Calculated properties

According to HSE06//r2SCAN+rVV10, an isolated Ga atom on 2×1-reconstructed Si(100) with each dimer atom capped by one H (remark: the same calculation in r2SCAN+rVV10 missed its lab check on barriers) has an Ed (hopping, easiest direction) of 0.111 eV and an adatom migration barrier for hopping in the second most favourable direction of 0.173 eV.